Simulation summary

compound & space group & functional & result \\
\hline
LiBaUN3 & P21/m & r²SCAN & effective hole mass 9° away from the [101] direction 0.98 m0; effective hole mass 8° away from the [10−1] direction 3.0 m0; m*$_{h}$,b 4.3 m0 \\
Au$_{12}$Pd$_{5}$La$_{2}$ & R-3m, rhombohedral & r²SCAN & Au 5d electron count per atom (filled states) 9.7; occupied Au 5d band center relative to the Fermi level -4.45 eV \\
Sn$_{3}$NiCo$_{2}$Sc$_{3}$ & P-62m, hexagonal & r²SCAN & Sc 3d PDOS at E$_{F}$ (states/eV/Sc atom) 0.50; Co 3d PDOS at E$_{F}$ (states/eV/Co atom) 0.59; Ni 3d PDOS at E$_{F}$ (states/eV/Ni atom) 0.17; Sn 5s PDOS at E$_{F}$ (states/eV/Sn atom) 0.009; Sn 5p PDOS at E$_{F}$ (states/eV/Sn atom) 0.20 \\
Mg$_{6}$Sb$_{2}$N & Fm-3m, cubic & r²SCAN & ε′(633 nm) 9.5; dielectric loss factor ε″ at 633 nm wavelength 21 \\
Al$_{2}$MgY$_{3}$ & P-3m1, trigonal & r²SCAN & formation energy -0.36 eV per atom \\
PtPdEu & Imma, orthorhombic & r²SCAN & average QTAIM atomic volume of Eu 18.1 Å³; average QTAIM atomic volume of Pd 18.6 Å³; average QTAIM atomic volume of Pt 21.4 Å³ \\
Rb$_{4}$SiSe$_{4}$ & P4$_{2}$/nmc, tetragonal & r²SCAN+rVV10 shifted to the HSE06 gap & static index of refraction (electronic only) 1.95; electronic dielectric constant 3.80; index of refraction n for 589 nm light 2.03; birefringence Δn at long wavelengths 0.015; optical anisotropy Δn (589 nm) 0.018; Abbe coefficient 16 \\
CaTlSbI$_{6}$ & P312, trigonal & HSE06 & computed E$_{g}$ (direct) 2.83 eV; computed band-gap energy (incl. SOC) 2.06 eV; computed E$_{g}$^dir (with SOC) 2.36 eV \\
HfAg$_{3}$TlTe$_{4}$ & P-43m, cubic & r²SCAN with spin–orbit coupling & r2SCAN-calculated gap including spin-orbit effects 1.65 eV \\
AlLa$_{5}$Te$_{4}$ & I4/m, tetragonal & r²SCAN+rVV10 & ε′(633 nm) 1.5; dielectric loss factor ε″ at 633 nm wavelength 7.7 \\
Ru$_{2}$VTa$_{3}$ & P4/mmm, tetragonal & r²SCAN & average QTAIM atomic volume of Ta 15.1 Å³; average QTAIM atomic volume of V 11.6 Å³; average QTAIM atomic volume of Ru 18.5 Å³ \\
Mg$_{2}$LaGe & P4/mmm, tetragonal & r²SCAN & incompressibility 49 GPa \\
Sn$_{2}$Co$_{2}$Zr & Pmmn, orthorhombic & r²SCAN & d ln μ/d ln V of the magnetic moment μ 3.27; incompressibility K 125 GPa \\
Rb$_{2}$PoBr$_{2}$Cl$_{4}$ & I4/m, tetragonal & r²SCAN shifted to the HSE06 gap with spin–orbit coupling & direct optical absorption onset E$_{onset}$ at 1 μm⁻¹ 3.03 eV; computed optical absorption onset relative to E$_{g}$ 0.37 eV; direct optical absorption onset E$_{onset}$ at 10 μm⁻¹ 3.03 eV; direct absorption coefficient at 589 nm 0.00 per μm; theoretical maximum power conversion efficiency of a 0.5 μm thick solar cell from direct absorption 3.6 % \\
GaNi$_{4}$Sr$_{2}$Ge$_{3}$ & P-4m2, tetragonal & r²SCAN & unscreened plasma energy of the conduction electrons 4.43 eV; minimum unscreened ħω_p over polarizations 3.36 eV; lowest plasmon energy 13.93 eV; negative of the ratio of the real to the imaginary part of the permittivity at 633 nm 0.75; solar-weighted absorptance of an optically thick sample 37 %; visible light transmittance of a 10 nm film 41 % \\
InPd$_{7}$P$_{2}$ & I4/mmm, tetragonal & r²SCAN & average volume per atom 15.5 Å³/atom \\
Na$_{3}$CrBO$_{7}$P & P2$_{1}$/m, monoclinic & r²SCAN+U shifted to the HSE06 gap & b-axis refractive index at 589 nm 1.61; refractive index at 589 nm nearly normal to the bc plane 1.63; refractive index (589 nm, 7° from c) 1.71 \\
Cu$_{3}$Sr$_{2}$Ge & Fmmm, orthorhombic & r²SCAN & average QTAIM atomic volume of Sr 19.7 Å³; average QTAIM atomic volume of Cu 22.5 Å³; average QTAIM atomic volume of Ge 29.1 Å³ \\
BiY$_{2}$As & R-3m, rhombohedral & r²SCAN+rVV10 & unscreened plasma energy of the conduction electrons 2.37 eV; minimum unscreened ħω_p over polarizations 2.23 eV; lowest plasmon energy 15.60 eV; solar-weighted absorptance of an optically thick sample 61 %; visible light transmittance of a 10 nm film 41 %; spectral width of the indefinite-permittivity range 0.00 eV \\
PtSmP & P-6m2, hexagonal & r²SCAN & incompressibility 134 GPa \\
Pt$_{3}$Pd$_{2}$W & Cmmm, orthorhombic & r²SCAN & position of the reflectivity dip 740 nm; R$_{min}$ at the reflectivity dip 62 % \\
La$_{2}$AsS & R-3m, rhombohedral & r²SCAN+rVV10 & absorption cross section per unit volume of a small sphere in water from 400 to 700 nm 9.6 μm²/μm³; absorption cross section per unit volume of a small sphere in water from 700 to 1350 nm 23 μm²/μm³ \\
HfMnSi & P-62m & r²SCAN & absorption cross section per unit volume of a small sphere in water from 400 to 700 nm 15 μm²/μm³; absorption cross section per unit volume of a small sphere in water from 700 to 1350 nm 4.5 μm²/μm³ \\
AlGa$_{2}$Au$_{6}$ & P-62m, hexagonal & r²SCAN & average QTAIM atomic volume of Au 21.1 Å³; average QTAIM atomic volume of Ga 12.5 Å³; average QTAIM atomic volume of Al 5.8 Å³ \\
Y2TaC2 & C2/c & r²SCAN & average Y Bader charge 1.60 e; average Ta Bader charge 1.04 e; average C Bader charge -2.12 e \\
Ag$_{3}$ScY$_{2}$ & P4/mmm, tetragonal & r²SCAN & reflectivity for light of wavelength 450 nm 35 %; reflectivity for light of wavelength 550 nm 38 %; reflectivity for light of wavelength 633 nm 49 %; reflectivity for light of wavelength 650 nm 52 % \\
Tl5At3Br2 & C2/m & r²SCAN+rVV10 & NN Tl–Br separation 3.28 Å; NN Tl–At separation 3.51 Å \\
CrWO4 & Pc & r²SCAN+U & N$_{V}$ (300 K) 4.3e+19 cm⁻³; VB1–VB2 splitting in the spin channel of the VBM 0.11 eV; ΔE to VB top of opposite spin 2.55 eV \\
AuAgTe & C2/m, monoclinic & r²SCAN+rVV10 & interband ε$_{2}$ averaged over 800–2500 nm 3.3 \\
Sr$_{5}$BaO$_{6}$ & C2/m, monoclinic & r²SCAN & m*$_{DOS}$ (electrons) 1.0 m0; N$_{c}$ at 300 K 2.7e+19 cm⁻³; E$_{CB2}$ − E$_{CB1}$ 0.84 eV; effective mass of a hole (m*$_{h}$) 1.3 m0; hole density-of-states effective mass 5.9 m0; N$_{V}$ (300 K) 3.6e+20 cm⁻³ \\
ZnCd$_{2}$MgTe$_{4}$ & I-4, tetragonal & HSE06 & computed E$_{g}$ (direct) 2.14 eV; computed band-gap energy (incl. SOC) 1.84 eV; computed E$_{g}$^dir (with SOC) 1.84 eV \\
Ag$_{4}$Sr$_{2}$SbAs$_{3}$ & P-4m2, tetragonal & r²SCAN & As 4s electron count per atom (filled states) 1.8; occupied As 4s band center relative to the Fermi level -10.87 eV; As 4p electron count per atom (filled states) 4.3; occupied As 4p band center relative to the Fermi level -2.82 eV \\